Calculated properties

Crystal, Case, Method, Surface formation energy [J m⁻²]
hessite (silver telluride), "(001)-oriented surface, film 11.4 angstroms in thickness", PET-OMat-S+D3(BJ) (machine-learned potential), 0.74